First-principles data

an isolated pair of neutral Mn and Co atoms (lowest electronic state found, relative to the separate atoms) was studied in scalar-relativistic CCSD(T) (remark: not checked against measurements; less sure, as one determinant describes the pair poorly), where its interaction energy (1.4 Å apart) equals 8.106 eV, its interaction energy (1.5 Å apart) equals 4.962 eV, its interaction energy (1.6 Å apart) equals 3.224 eV and its interaction energy (1.8 Å apart) equals 1.551 eV.
Within r²SCAN-D4//ωB97X-D3(BJ), the gas-phase dissociative electron attachment e⁻ + H2O2 → HO2 + H⁻ (parent molecule: hydrogen peroxide) (remark: not checked against measurements) is found to have a thermochemical threshold energy at 0 K of 2.73 eV.
gaseous Sr(O2CH)2 (name: bis(formato)strontium) was studied in ωB97M-V without VV10//ωB97X-D3(BJ), where its dipole moment equals 0.05 D.
Within rev-vdW-DF2, EtCp/Ru(10-11) (1.59 nm² cell) (remark: not checked against measurements) is found to have a mean formation energy per adsorbate (0.6 per nm², against CH4(g) and H2(g)) of 4.23 eV, a mean formation energy per adsorbate (1.3 per nm², against CH4(g) and H2(g)) of 4.36 eV, a mean formation energy per adsorbate (1.9 per nm², against CH4(g) and H2(g)) of 4.46 eV, a mean formation energy per adsorbate (2.5 per nm², against CH4(g) and H2(g)) of 4.49 eV, a mean formation energy per adsorbate (3.2 per nm², against CH4(g) and H2(g)) of 4.95 eV and a mean formation energy per adsorbate (3.8 per nm², against CH4(g) and H2(g)) of 5.26 eV.
The reaction O-[C3H9Si]* + Ru(dmpd)2 → O-Ru(dmpd)* + [C3H9Si]dmpd (Ru(dmpd)2 = bis(2,4-dimethylpentadienyl)ruthenium) at a full inhibitor layer of (dimethylamino)trimethylsilane (bound by SiMe3(NMe2) + H* → SiC3H9* + C2H7N; 2.8 per nm²) on amorphous SiO2 with 4.1×10¹⁴ OH/cm² (1.45 nm² cell, gas at 10 Pa) was studied in transition-state theory on HSE06-D3(BJ)//r²SCAN+rVV10 (remark: not checked against measurements; from a constrained structure, not a true saddle; one patch of a glass that a learned potential made; the slab has a lower form; with estimated vibrations), where its log10 of the rate constant of the reaction from the adsorbed state in s⁻¹ (250 °C) equals -33.6.
Within DLPNO-CCSD(T)/CBS//B3LYP-D4 plus ωB97M-V/SMD solvation with no outer waters, the aqueous half-reaction [SnF(OH)3(H2O)2] + 2 H⁺ + 2 e⁻ ⇌ [SnF(OH)(H2O)2] + 2 H2O (remark: the same calculation in ωB97M-V/SMD missed its lab check; the method's mean absolute error on like measurements is 0.29 V) is found to have a standard reduction potential vs SHE of 0.25 V.
An O atom (bonded to 3 Hf at 2.05 to 2.19 Å; 5.0 Å from the defect's centre; 4.3 Å into the amorphous HfO2 from the interface) at an O vacancy (charge +2; 1.7 Å into the amorphous HfO2 from the interface) in a stack of non-crystalline HfO2 layer over a non-crystalline Al2O3 underlayer was studied in r²SCAN ΔSCF on HSE06 geometries (remark: atoms' shifts narrowly missed their lab check; one small model of the interface; includes a wider rearrangement of the stack), where its core-level O 1s binding-energy shift (relative to the same atom without the defect) equals 1.29 eV.
Within B3LYP-D4/C-PCM, the second intermediate in the aqueous cleavage of the Si-N bond of SiF3-N(SiH3)2 (a cluster model of silicon nitride) by water (helped by NH4⁺) (3 further explicit waters, etchant at 1 mol/L, associative path; at this point: adduct) is found to have a Si-N distance (bond to the leaving group) of 1.741 Å, a Si-O distance (new bond) of 1.690 Å and an angle between the new bond and the bond to the leaving group of 124 degrees.